Q: What does LDA on r2SCAN+rVV10 geometries give for a substrate-free Hf₀.₅Zr₀.₅O₂ film with a thickness of 6 cation layers, cut parallel to the (001) plane of the polar Pca21 crystal (polarization along c, Hf and Zr on alternating planes, (1×2) surface cell of 53 Å² with 1 extra F⁻ on the positive side and 1 F on O sites on the negative side) (remark: not checked against measurements)?
A: The E_vac at the face with positive polarisation charge referenced to E_vac at the face with negative polarisation charge is 0.35 eV.